First-principles data

- CoSrF6 (R-3, rhombohedral): r2SCAN+U elastic modulus c15 15.7 GPa
- GdRaF5 (C2/c, monoclinic): r2SCAN shifted to the HSE06 gap n∞ 1.55, electronic dielectric constant 2.40, optical constant n at 589 nm 1.56, Δn (long-wavelength limit) 0.014, double refraction for 589 nm light 0.014, Abbe number (νd) 110
- RbKPtSe2 (Imm2): r2SCAN+rVV10 theoretical electronic band gap 1.25 eV
- CrGeRuO6 (P42nm, tetragonal): r2SCAN+U total magnetic moment per atom 0.00 Bohr magnetons per atom
- Sr2Pd4InGa3 (P-4m2): r2SCAN meta-GGA V/N 20.7 Å³ per atom
- HoZn (Pm-3m): r2SCAN meta-GGA enthalpy of formation -0.40 eV per atom
- η-carbide-type Cu2Ti4O: r2SCAN meta-GGA total magnetic moment per atom 0.32 Bohr magnetons per atom
- SrFeSi4O10 (P4/ncc): r2SCAN+U mean Bader charge on strontium atoms 1.69 e, mean Bader charge on iron atoms 1.47 e, mean Bader charge on silicon atoms 3.35 e, mean Bader charge on oxygen atoms -1.66 e